{"formula": "hydroxylated w-ZnO(0001) with a bridging OH coverage of 5.6 nm⁻²", "case": "surface O atom (bonded to 3 Zn, and to In of the adsorbate; 0.1 Å below the adsorbate-free surface's top heavy atom) beside the adsorbed product of the step O-H* + InMe3 → O-InMe2* + CH4, surface concentration Γ = 0.92 nm⁻²", "xc": "r2SCAN+rVV10", "remark": "the slab has an unscreened polarization field; the product may have lower forms", "shortest bond length O-Zn [Å]": 2.03, "longest bond length O-Zn [Å]": 2.18, "bond length O-In (to the adsorbate) [Å]": 2.12}